Computed values

According to HSE06 hybrid DFT, a C atom (bonded to 3 Si at 1.85 to 1.86 Å; 0.0 Å from the defect's centre; 0.9 Å into the 4H-SiC from the interface at the C face (000-1) of 4H-SiC) at a C dangling bond (backed by three Si) (charge 0; spin moment 1 μB; 0.9 Å into the 4H-SiC from the interface at the C face (000-1) of 4H-SiC) in a stack of SiO2 on the polar faces of 4H-SiC (model 4) (remark: one small model of the interface) has an intrinsic-atomic-orbital (IAO) charge of C (ground state) of -0.83 e.